Simulation summary

| compound | functional | remark | log10 of the high-pressure rate constant in s⁻¹ (200 °C) | log10 of the high-pressure rate constant in s⁻¹ (300 °C) | log10 of the high-pressure rate constant in s⁻¹ (400 °C) |
|---|---|---|---|---|---|
| gas-phase reaction Zr(vinyl)(OMe)3 → ZrH(OMe)3 + C2H2 | transition-state theory on ωB97M(2)//PBE0-D3(BJ) | not checked against measurements | -8.2 | -4.4 | -1.7 |
| the gas-phase reaction SbH2Br → SbH + HBr | transition-state theory on r²SCAN-D4//PBE0-D3(BJ) | not checked against measurements; the products need a change of spin | -7.4 | -3.7 | -1.1 |
| gas-phase reaction SiMe3(OEt) → SiMe3(OH) + C2H4 | transition-state theory on ωB97M-V//PBE0-D3(BJ) | not checked against measurements | -16.2 | -10.9 | -7.2 |
| gas-phase reaction GeH3Et → GeH2 + C2H6 | transition-state theory on ωB97M(2)//PBE0-D3(BJ) | not checked against measurements | -14.4 | -9.5 | -6.0 |